the (110) thortveitite-type magnesium pyroarsenate surface (10.2 Å film) was studied in HSE06@PBE (remark: doubtful: the cells may differ in a second way, such as a distortion that only some of them made, so their differences needn't come from the stated change), where its ionization energy equals 9.08 eV.
The (100) surface of SrCu2O3 in Cmmm (5.9 Å film) was studied in DFT-PBEsol, where its density of states within about 0.2 eV of the Fermi level equals 0.644 states/eV per atom.
Within DFT-PBEsol, the (111) fluorite-type cobalt disilicide surface in Fm3̄m (15.4 Å film) is found to have a surface energy of 1.73 J/m2.
the (100) AlCo₂Pt surface in I4/mmm (3.6 Å film) was studied in DFT-PBEsol, where its density of states within about 0.2 eV of the Fermi level equals 1.163 states/eV per atom, its spin polarisation near the Fermi level equals -37.96 % and its largest spin moment on one atom equals 1.520 μB.
A neutral Siᵢ center in Ag₂Si₂Sr in I4/mmm (25-atom cell) was studied in r²SCAN+SOC, where its density of states within about 0.4 eV of the Fermi level equals 0.236 states/eV per atom.
Within DFT (LDA), a slab model of the (100) surface of ordered Hg₀.₅Zn₀.₅F₂ (about 10 Å thick ({110} on the underlying tetragonal axes)) is found to have a lattice constant a of 3.267 Å, a lattice constant b of 7.067 Å, a mean distance to the nearest neighbour of 2.047 Å and a height between the outermost atoms of 9.389 Å.
The (11-20) surface of wurtzite GaAs in P63mc (4.0 Å film) was studied in DFT-PBEsol, where its mean distance to the nearest neighbour equals 2.408 Å, its distance between the film's outermost nuclei equals 2.478 Å and its shortest distance between two atoms equals 2.408 Å.
An Al_Si center in O₈SiSnZr₂ in I4̄m2 (1 in 4) was studied in DFT-PBE, where its net spin moment of the cell equals 0.995 μB and its largest spin moment on one atom equals 0.125 μB.
the (001) PdPtTe₄ surface in P2₁/c (10.0 Å film) was studied in DFT-PBEsol, where its work function equals 4.53 eV.
Within DFT-PBEsol, Cd substituting for Ga (next to 1 As and 3 Sb) in InGa2SbAs2 in P3m1 (12.5% Cd) is found to have a lattice constant a of 4.211 Å, a lattice constant c of 10.48 Å, a mean distance from the doped site to its 4 nearest neighbours of 2.674 Å and a change in volume per atom of 0.994 %.
A neutral V_Mo center in a sheet of molybdenum disulfide (MoS₂) (36-atom cell) was studied in DFT-PBE, where its ionization energy equals 5.68 eV.
Within rVV10, an ultrathin sheet of CTe₂Ti₂ in I4/mmm (3 layers) is found to have a work function of 4.67 eV.
A P_Sn center (site 4 of 5) in SiSn₅ in P3̄m1 (1 in 30) was studied in DFT-r2SCAN, where its calculated gap between filled and empty levels equals 0.000 eV.
Within DFT-HSE06, GaInSeTe in P3m1 is found to have a calculated widest gap near the Fermi level of 0.824 eV and a calculated gap between filled and empty levels of 0.824 eV.
Within DFT-PBEsol, a (010) film of TiPtSi2 (about 9 Å thick (on the ordered crystal's own axes), with Ge for the outermost Si) is found to have a work function of 4.63 eV.
A Zr_Ti center in ordered Hf₀.₇₅Ti₀.₂₅N in Pm3̄m (1 in 4) was studied in SCAN (remark: doubtful: it includes the strain energy of another functional's geometry), where its substitution energy equals -0.08 eV.